Calculated properties

r²SCAN run on Zn₂Ge₂AsP₃ (space group C2, monoclinic) finished: density = 4.49 g/cm³, energy above competing phases = 4 meV/atom, cohesive energy = 3.24 eV/atom
r²SCAN run on wurtzite-derived Mg₂PN₃ finished: density = 3.12 g/cm³, energy above competing phases = -244 meV/atom, cohesive energy = 4.65 eV/atom
r2SCAN+rVV10 run on MgRuSn₄ (space group I4/mcm, tetragonal) finished: density = 7.78 g/cm³, energy above competing phases = -32 meV/atom, cohesive energy = 3.94 eV/atom, states at Fermi level = 0.21 per eV per atom
r²SCAN run on LiSm₂OsO₆ (space group P2₁/c, monoclinic) finished: density = 8.31 g/cm³, energy above competing phases = -26 meV/atom
r²SCAN run on Rb₃YF₆ (space group I4/mmm, tetragonal) finished: density = 3.25 g/cm³, energy above competing phases = 113 meV/atom, cohesive energy = 4.62 eV/atom
r²SCAN run on beta-SnB₄O₇ finished: density = 4.44 g/cm³, energy above competing phases = -1 meV/atom, cohesive energy = 6.36 eV/atom [expt.: density = 4.44 g/cm³ (β, calculated from X-ray cell)]
r²SCAN run on Ag₂Cr₂O₇ (space group P1̄, triclinic) finished: density = 4.91 g/cm³, energy above competing phases = -18 meV/atom, cohesive energy = 4.33 eV/atom [expt.: density = 4.77 g/cm³ (298 K)]
r²SCAN run on SrCa₃O₄ (space group Pm3̄m, cubic) finished: density = 3.84 g/cm³, energy above competing phases = 45 meV/atom, cohesive energy = 5.54 eV/atom
r²SCAN run on Ag3(SeO4)F (space group P-43m) finished: density = 6.08 g/cm³, energy above competing phases = 18 meV/atom, cohesive energy = 3.26 eV/atom
r²SCAN run on V₃Cr₂B₆ (space group Cmmm, orthorhombic) finished: density = 5.82 g/cm³, energy above competing phases = 16 meV/atom, cohesive energy = 5.98 eV/atom, states at Fermi level = 0.50 per eV per atom
r²SCAN run on Zn₂GeSiAs₄ (space group I4̄, tetragonal) finished: density = 5.01 g/cm³, energy above competing phases = 0 meV/atom, cohesive energy = 3.13 eV/atom
r2SCAN+rVV10 run on La₄N₂Cl (space group R3̄m, rhombohedral) finished: density = 6.21 g/cm³, energy above competing phases = 24 meV/atom, cohesive energy = 5.50 eV/atom, states at Fermi level = 0.46 per eV per atom